* amorphous HfO₂ bearing 6.7 OH groups per square nanometer, C atom (bonded to 3 H and C) of intact adsorbed HexSH, adsorption density 0.84 nm⁻²: PBEsol ΔSCF on r2SCAN+rVV10 geometries (remark: its lab check passed, but had no case like this; one small patch, and a learned potential made the glass) C 1s binding energy (referenced to the vacuum level of the adsorbate-free surface, calibrated to one measured line) 289.05 eV
* gaseous trifluoroacetylacetone (enol) (Htfac), C atom (bonded to H and 2 C), free gas-phase molecule: RPBE ΔSCF on r2SCAN+rVV10 geometries C 1s core-electron binding energy (CEBE) relative to vacuum after calibration to a single measured line 290.78 eV, C 1s chemical shift referenced to the carbon atom bonded to 4 H in the free CH₄ molecule -0.06 eV